{"formula": "MgVI₄", "case": "neutral I antisite on the vanadium site in a sheet, 36-atom supercell, referenced to the pure elements", "xc": "r2SCAN", "formation energy [eV]": 4.29}
{"formula": "TaW", "sg": "P1̄", "case": "neutral vacancy on the W sublattice (site 4 of 4), 32-atom host supercell, W-rich regime", "xc": "vdW-DF", "remark": "doubtful: it includes the strain energy of another functional's geometry", "formation energy [eV]": 3.87}